Calculated properties

* K8Os3Nb5O24 (space group I4/mmm): r²SCAN highest magnetic moment on any atom 1.12 μB, volume magnetization μ0M 0.06 T, energy change from FM to the most stable non-FM ordering -163 meV per magnetic atom
* LaCo2AlO5 (space group P3c1): r2SCAN+U highest magnetic moment on any atom 2.44 μB, volume magnetization μ0M 0.00 T, energy change from FM to the most stable non-FM ordering -67.4 meV per magnetic atom